Q: What does r2SCAN with a full core hole give for an O atom (neighbours Zn at 1.98 Å (which has 4 O), Zn at 1.98 Å (4 O), In at 2.18 Å (6 O), In at 2.18 Å (6 O)) in amorphous InZnO_x (In/Zn = 1/5) (defect-free, melt-quenched sample 3, broadened by 1 eV, energy scale aligned to the experimental peak of ZnO) (remark: not checked against measurements; a learned potential made the glass)?
A: The peak cross-section of the O K-edge absorption (1st of 3 peaks) is 1.33 Mb, the peak cross-section of the O K-edge absorption (2nd of 3 peaks) is 0.64 Mb and the peak cross-section of the O K-edge absorption (3rd of 3 peaks) is 0.70 Mb.

Q: What does LAK with a full core hole on r2SCAN geometries give for an O atom (neighbours Zn at 1.98 Å (which has 4 O), In at 2.15 Å (5 O), In at 2.20 Å (5 O), In at 2.27 Å (6 O)) in a-InGaZnO (In:Ga:Zn = 2:1:3) (defect-free, melt-quenched sample 5, broadened by 1 eV, energy scale aligned to the experimental peak of ZnO) (remark: not checked against measurements; a learned potential made the glass)?
A: The peak cross-section of the O K-edge absorption (1st of 3 peaks) is 1.17 Mb, the peak cross-section of the O K-edge absorption (2nd of 3 peaks) is 0.66 Mb and the peak cross-section of the O K-edge absorption (3rd of 3 peaks) is 0.42 Mb.

Q: What does LAK with a full core hole on r2SCAN geometries give for an O atom (neighbours Zn at 2.01 Å (which has 3 O), In at 2.12 Å (5 O), In at 2.15 Å (6 O), In at 2.30 Å (6 O); 2.71 Å from the defect) at an O vacancy (charge 0; the missing O was bonded to 2 In, 1 Ga and 1 Zn; nearest metals Zn at 1.6 Å, Ga at 1.7 Å, In at 2.4 Å, In at 2.6 Å and In at 3.5 Å) in amorphous In-Ga-Zn oxide (In:Ga:Zn = 2:3:1) (1 eV broadening, energy scale calibrated to ZnO's measured peak) (remark: not checked against measurements; a learned potential made the glass)?
A: The peak cross-section of the O K-edge absorption (1st of 2 peaks) is 1.12 Mb and the peak cross-section of the O K-edge absorption (2nd of 2 peaks) is 0.74 Mb.

Task: estimate the LAK with a full core hole on r2SCAN geometries result for an O atom (neighbours Ga at 1.84 Å (which has 4 O), Zn at 1.90 Å (4 O), Zn at 1.91 Å (4 O); 3.25 Å from the defect) at an O vacancy (charge 0; the missing O was bonded to 2 In and 1 Ga; nearest metals In at 1.3 Å, In at 1.8 Å, Ga at 2.9 Å, Zn at 3.3 Å and Zn at 3.5 Å) in a-InGaZnO (In:Ga:Zn = 1:3:2) (broadening = 1 eV, energy calibrated to expt. ZnO peak) (remark: not checked against measurements; a learned potential made the glass).
Answer: peak cross-section of the O K-edge absorption (1st of 3 peaks) 1.15 Mb, peak cross-section of the O K-edge absorption (2nd of 3 peaks) 0.83 Mb and peak cross-section of the O K-edge absorption (3rd of 3 peaks) 0.46 Mb

Task: estimate the r2SCAN with half a core hole result for an O atom (neighbours Ga at 1.98 Å (which has 5 O), In at 2.11 Å (6 O), In at 2.16 Å (6 O), In at 2.19 Å (6 O)) in amorphous InGaO_x (In/Ga = 2/1) (defect-free, melt-quenched sample 5, broadened by 1 eV, energy scale aligned to the experimental peak of ZnO) (remark: not checked against measurements; a learned potential made the glass).
Answer: peak cross-section of the O K-edge absorption (1st of 3 peaks) 1.20 Mb, peak cross-section of the O K-edge absorption (2nd of 3 peaks) 0.94 Mb and peak cross-section of the O K-edge absorption (3rd of 3 peaks) 0.97 Mb

Task: estimate the r2SCAN with a full core hole result for an O atom (neighbours Zn at 2.05 Å (which has 4 O), In at 2.19 Å (5 O), In at 2.22 Å (6 O), In at 2.30 Å (5 O), Zn at 2.33 Å (5 O)) in amorphous In-Zn oxide (In:Zn = 1:2) (defect-free, quenched sample 1, 1 eV broadening, energy scale calibrated to ZnO's measured peak) (remark: not checked against measurements; a learned potential made the glass).
Answer: peak cross-section of the O K-edge absorption (1st of 3 peaks) 1.15 Mb, peak cross-section of the O K-edge absorption (2nd of 3 peaks) 0.69 Mb and peak cross-section of the O K-edge absorption (3rd of 3 peaks) 0.62 Mb

Task: estimate the r2SCAN with half a core hole result for an O atom (neighbours Ga at 1.85 Å (which has 4 O), Zn at 1.90 Å (4 O), Zn at 2.07 Å (5 O)) in InGaZnO4 (amorphous, quench rate = 3 K/ps) (defect-free, melt-quenched sample 5, broadened by 1 eV, energy scale aligned to the experimental peak of ZnO) (remark: not checked against measurements; a learned potential made the glass).
Answer: peak cross-section of the O K-edge absorption (1st of 3 peaks) 1.64 Mb, peak cross-section of the O K-edge absorption (2nd of 3 peaks) 0.69 Mb and peak cross-section of the O K-edge absorption (3rd of 3 peaks) 0.52 Mb

Task: estimate the r2SCAN with a full core hole result for an O atom (of a hydroxyl; neighbours In at 2.10 Å (which has 6 O), In at 2.27 Å (6 O), In at 2.48 Å (7 O); H at 0.973 Å; 0.97 Å from the defect) at interstitial H (charge +1; as a hydroxyl; nearest metals In at 2.4 Å, In at 2.4 Å, In at 2.5 Å, In at 2.7 Å and In at 3.5 Å) in amorphous-phase In2O3 (broadening = 1 eV, energy calibrated to expt. ZnO peak) (remark: not checked against measurements; a learned potential made the glass; the structure isn't a minimum in HSE06).
Answer: peak cross-section of the O K-edge absorption (1st of 2 peaks) 1.52 Mb and peak cross-section of the O K-edge absorption (2nd of 2 peaks) 0.91 Mb

Q: What does r2SCAN with half a core hole give for an O atom (of a hydroxyl; neighbours Zn at 2.06 Å (which has 4 O), In at 2.20 Å (6 O), In at 2.32 Å (6 O); H at 0.983 Å; 0.98 Å from the defect) at interstitial H (charge +1; as a hydroxyl; nearest metals Zn at 2.4 Å, Ga at 2.4 Å, In at 2.6 Å, In at 2.6 Å and In at 2.7 Å) in a-InGaZnO (In:Ga:Zn = 1:2:1) (broadening = 1 eV, energy calibrated to expt. ZnO peak) (remark: not checked against measurements; a learned potential made the glass)?
A: The peak cross-section of the O K-edge absorption (the only peak) is 1.48 Mb.

Q: What does LAK with a full core hole on r2SCAN geometries give for the mean spectrum of 8 random O atoms in amorphous Ga-Zn oxide (Ga:Zn = 1:5) (defect-free, quenched sample 4, 1 eV broadening, energy scale calibrated to ZnO's measured peak) (remark: not checked against measurements; a learned potential made the glass)?
A: The peak cross-section of the O K-edge absorption (the only peak) is 1.05 Mb.

Task: estimate the r2SCAN with half a core hole result for an O atom (neighbours Zn at 1.95 Å (which has 4 O), In at 2.10 Å (5 O), In at 2.17 Å (5 O), Zn at 2.21 Å (5 O)) in amorphous In-Ga-Zn oxide (In:Ga:Zn = 3:1:2) (defect-free, quenched sample 6, 1 eV broadening, energy scale calibrated to ZnO's measured peak) (remark: not checked against measurements; a learned potential made the glass).
Answer: peak cross-section of the O K-edge absorption (1st of 2 peaks) 1.30 Mb and peak cross-section of the O K-edge absorption (2nd of 2 peaks) 0.50 Mb

Task: estimate the LAK with a full core hole on r2SCAN geometries result for an O atom (neighbours In at 2.18 Å (which has 6 O), In at 2.18 Å (5 O), In at 2.19 Å (6 O), In at 2.30 Å (6 O)) in amorphous InZnO_x (In/Zn = 2/1) (defect-free, melt-quenched sample 1, broadened by 1 eV, energy scale aligned to the experimental peak of ZnO) (remark: not checked against measurements; a learned potential made the glass).
Answer: peak cross-section of the O K-edge absorption (1st of 2 peaks) 1.47 Mb and peak cross-section of the O K-edge absorption (2nd of 2 peaks) 0.60 Mb

Q: What does r2SCAN with half a core hole give for an O atom (neighbours Zn at 2.00 Å (which has 4 O), In at 2.09 Å (4 O), Zn at 2.11 Å (4 O), In at 2.30 Å (6 O); 2.69 Å from the defect) at an O vacancy (charge +2; the missing O was bonded to 2 In and 2 Zn; nearest metals Zn at 2.1 Å, In at 2.2 Å, In at 2.3 Å, Zn at 2.4 Å and Zn at 3.2 Å) in a-InGaZnO (In:Ga:Zn = 5:1:6) (broadening = 1 eV, energy calibrated to expt. ZnO peak) (remark: not checked against measurements; a learned potential made the glass)?
A: The peak cross-section of the O K-edge absorption (the only peak) is 1.30 Mb.

Q: What does LAK with a full core hole on r2SCAN geometries give for an O atom (of a hydroxyl; neighbours In at 2.10 Å (which has 5 O), In at 2.17 Å (5 O), In at 2.27 Å (6 O); H at 0.997 Å; 1.0 Å from the defect) at interstitial H (charge +1; as a hydroxyl; nearest metals In at 2.4 Å, In at 2.5 Å, Ga at 2.6 Å, In at 2.8 Å and In at 3.0 Å) in amorphous In-Ga-Zn oxide (In:Ga:Zn = 2:1:1) (1 eV broadening, energy scale calibrated to ZnO's measured peak) (remark: not checked against measurements; a learned potential made the glass)?
A: The peak cross-section of the O K-edge absorption (1st of 2 peaks) is 1.17 Mb and the peak cross-section of the O K-edge absorption (2nd of 2 peaks) is 1.08 Mb.

Q: What does r2SCAN with half a core hole give for an O atom (neighbours In at 2.14 Å (which has 6 O), In at 2.14 Å (5 O), Zn at 2.15 Å (5 O), In at 2.25 Å (6 O)) in amorphous InZnO_x (In/Zn = 5/1) (defect-free, melt-quenched sample 6, broadened by 1 eV, energy scale aligned to the experimental peak of ZnO) (remark: not checked against measurements; a learned potential made the glass)?
A: The peak cross-section of the O K-edge absorption (1st of 2 peaks) is 1.08 Mb and the peak cross-section of the O K-edge absorption (2nd of 2 peaks) is 0.92 Mb.

Task: estimate the LAK with a full core hole on r2SCAN geometries result for an O atom (neighbours Ga at 1.82 Å (which has 4 O), Ga at 1.83 Å (4 O), Ga at 2.18 Å (5 O); 2.43 Å from the defect) at an O vacancy (charge +2; the missing O was bonded to 3 Ga; nearest metals Ga at 1.9 Å, Ga at 2.1 Å, Ga at 2.4 Å, Ga at 3.5 Å and Ga at 3.5 Å) in amorphous Ga2O3 (1 eV broadening, energy scale calibrated to ZnO's measured peak) (remark: not checked against measurements; a learned potential made the glass).
Answer: peak cross-section of the O K-edge absorption (1st of 3 peaks) 1.13 Mb, peak cross-section of the O K-edge absorption (2nd of 3 peaks) 0.77 Mb and peak cross-section of the O K-edge absorption (3rd of 3 peaks) 0.52 Mb

Q: What does LAK with a full core hole on r2SCAN geometries give for an O atom (neighbours Ga at 1.82 Å (which has 4 O), Ga at 1.90 Å (3 O), Zn at 1.96 Å (4 O); 3.5 Å from the defect) at an O vacancy (charge 0; the missing O was bonded to 3 Ga; nearest metals Ga at 1.5 Å, Ga at 1.9 Å, Ga at 2.1 Å, Zn at 3.2 Å and Zn at 3.6 Å) in amorphous Ga-Zn oxide (Ga:Zn = 1:1) (1 eV broadening, energy scale calibrated to ZnO's measured peak) (remark: not checked against measurements; a learned potential made the glass; includes a lasting rearrangement of the glass)?
A: The peak cross-section of the O K-edge absorption (the only peak) is 1.17 Mb.

Task: estimate the LAK with a full core hole on r2SCAN geometries result for an O atom (neighbours Ga at 1.86 Å (which has 4 O), Ga at 1.88 Å (4 O), Zn at 2.02 Å (4 O); 3.78 Å from the defect) at an O vacancy (charge 0; the missing O was bonded to 1 Ga and 2 Zn; nearest metals Zn at 1.4 Å, Ga at 1.5 Å, Zn at 2.2 Å, Ga at 3.2 Å and Ga at 3.5 Å) in amorphous GaZnO_x (Ga/Zn = 1/2) (broadening = 1 eV, energy calibrated to expt. ZnO peak) (remark: not checked against measurements; a learned potential made the glass).
Answer: peak cross-section of the O K-edge absorption (1st of 2 peaks) 1.20 Mb and peak cross-section of the O K-edge absorption (2nd of 2 peaks) 0.38 Mb

Task: estimate the r2SCAN with a full core hole result for an O atom (neighbours Ga at 1.88 Å (which has 5 O), Zn at 1.98 Å (6 O), Ga at 1.99 Å (5 O), Zn at 2.13 Å (5 O)) in amorphous Ga-Zn oxide (Ga:Zn = 2:1) (defect-free, quenched sample 3, 1 eV broadening, energy scale calibrated to ZnO's measured peak) (remark: not checked against measurements; a learned potential made the glass).
Answer: peak cross-section of the O K-edge absorption (1st of 3 peaks) 1.17 Mb, peak cross-section of the O K-edge absorption (2nd of 3 peaks) 1.02 Mb and peak cross-section of the O K-edge absorption (3rd of 3 peaks) 0.31 Mb